Calculated properties

Formula	Case	Functional	Remark	¹⁷O C_Q [MHz]	Quadrupolar asymmetry parameter η_Q
a-InGaZnO4 (cooling rate 270 K/ps)	O atom (bonded to 1 In, 1 Ga and 1 Zn; 2.76 Å from the defect) at interstitial H (charge -1; as a hydroxyl; nearest metals Zn at 2.4 Å, Zn at 2.4 Å, In at 2.5 Å, Ga at 2.6 Å and In at 2.6 Å)	r2SCAN	such values missed their lab check; a learned potential made the glass; metals trap two of the electrons, and in HSE06 such forms are almost never as stable as charge +1	4.88	0.55